{"compound": "Xe", "space_group": "#225", "method": "TASK", "CBM effective mass [m_e]": 0.46}
{"compound": "CsAuS", "space_group": "#63", "method": "MACE-MPA-0 (machine-learned potential)", "remark": "doubtful: it relaxed to a cell whose proportions differ from the given one's by over 8%", "V/N [Å3/atom]": 36.1}